Computed values

[vdW-DF-cx] Pt2Al3 (P-3m1), Sn substituting for Al (11-fold site), under -0.8% of biaxial strain in the (0001) plane, 1 in 27 (remark: doubtful: it includes the strain energy of another functional's geometry): substitutional energy = 1.45 eV
[DFT (PBEsol)] Pt2Ga3 (P-3m1), Au substituting for Pt, 1 in 12 (remark: doubtful): substitutional energy = 1.07 eV
[vdW-DF] HfTa4NbC6 (P2/m), B substituting for C (site 1 of 4), 1 in 12 (remark: doubtful: it includes the strain energy of another functional's geometry): substitutional energy = 0.02 eV
[PET-OMat-S (machine-learned potential)] Ge3SiO8 (P2/m), Al substituting for Si, 1 in 4: substitutional energy = 0.32 eV
[DFT (PBEsol)] SnGe4SiN8 (C2/m), Ga substituting for Ge (4-fold site), 1 in 8: substitutional energy = 0.54 eV
[DFT (PBE)] InGaAl2O6 (R3), Cd substituting for In, 1 in 4: substitutional energy = 2.94 eV
[SevenNet-l3i5 (machine-learned potential)] WMo3Te8 (Pm), Se substituting for Te (site 1 of 8), 1 in 16 (remark: doubtful: it includes the strain energy of another functional's geometry): substitutional energy = -0.59 eV
[DFT (PBEsol)] HCdOCl (P63mc), Ag substituting for Cd, 1 in 8: substitutional energy = 2.74 eV
[r2SCAN+D3(BJ)] TiMoS2Se2 (P3m1), As substituting for Se (next to 3 Ti), 1 in 8: substitutional energy = 1.90 eV
[DFT (PBEsol)] cubic Laves phase ZrMo2, Ta substituting for Mo, 1 in 16: substitutional energy = 0.01 eV
[DFT (PBEsol)] ZrOsP (P31m), Se substituting for P (next to 6 Os and 3 Zr), 1 in 9: substitutional energy = 1.84 eV
[DFT-LDA] TiNb3Al2C2 (P3m1), N substituting for C (next to 6 Nb), 1 in 8 (remark: doubtful): substitutional energy = -1.56 eV
[DFT (PBE)] bcc Mo, Cr on a lattice site, 1 in 32: substitutional energy = 0.33 eV
[r2SCAN+rVV10] Pd2Si (Pnma), Au substituting for Pd (4-fold site), 1 in 16 (remark: doubtful: it includes the strain energy of another functional's geometry): substitutional energy = 1.39 eV
[r2SCAN meta-GGA] HfN (P63/mmc), S substituting for N, under -3% of biaxial strain in the (0001) plane, 1 in 18 (remark: doubtful: it includes the strain energy of another functional's geometry): substitutional energy = 3.68 eV
[PET-OMat-S (machine-learned potential)] In2AlAs3 (P3m1), Ge substituting for As (site 5 of 6), 1 in 24: substitutional energy = 1.06 eV
[r2SCAN meta-GGA] HfZr5N6 (P-1), Pb substituting for Zr (site 2 of 3), 1 in 10: substitutional energy = 6.78 eV
[PET-OMAD-S (machine-learned potential)] Ga5AlN6 (P3m1), P substituting for N (site 2 of 6), 1 in 24: substitutional energy = 2.62 eV
[DFT-LDA] In2GaP3 (P3m1), Cd substituting for In (site 2 of 2), 1 in 8: substitutional energy = 0.98 eV
[DFT (PBEsol)] AcN (P63mc), Hf substituting for Ac, 1 in 18: substitutional energy = -1.38 eV
[SevenNet-0 (machine-learned potential)] Pt4SSe7, Sb substituting for Pt (site 1 of 3) in a sheet, 1 in 8: substitutional energy = 0.65 eV
[PET-OMat-S (machine-learned potential)] LiAsF6 (R-3), Sb substituting for As, 1 in 4: substitutional energy = -1.31 eV
[PET-OMAD-S (machine-learned potential)] Li3Ag (P63/mmc), Cu substituting for Li, 1 in 18: substitutional energy = 0.23 eV
[DFT (PBE)] GaAlP2 (R3m), As substituting for P (next to 3 Al and 1 P), 1 in 14: substitutional energy = 0.34 eV
[rev-vdW-DF2] 1T-HfS2 (P-3m1), Te substituting for S, 1 in 18: substitutional energy = 1.56 eV
[LAK] YInGa2N4 (I-4), Pb substituting for Y, 1 in 4 (remark: doubtful: it includes the strain energy of another functional's geometry): substitutional energy = 5.11 eV
[MACE-MPA-0 (machine-learned potential)] NbNi3 (Pmmn), Fe substituting for Nb, 1 in 8: substitutional energy = 1.26 eV
[DFT (PBEsol)] SnPbTe2 (R-3m), I substituting for Te, 1 in 14: substitutional energy = 0.10 eV
[DFT-LDA] PbCdTe2 (R-3m), Fe substituting for Pb, 1 in 7: substitutional energy = 2.06 eV
[r2SCAN+D3(BJ)] HfZr3O8 (I-42m), Y substituting for Zr (site 1 of 2), 1 in 12 (remark: doubtful: it includes the strain energy of another functional's geometry): substitutional energy = 2.57 eV
[r2SCAN+rVV10] zinc-blende MnN, O substituting for N, 1 in 16 (remark: doubtful: it includes the strain energy of another functional's geometry): substitutional energy = -3.43 eV
[SevenNet-l3i5+D3(BJ) (machine-learned potential)] ScInO3 (R3c), Ti substituting for In, 1 in 8: substitutional energy = -3.34 eV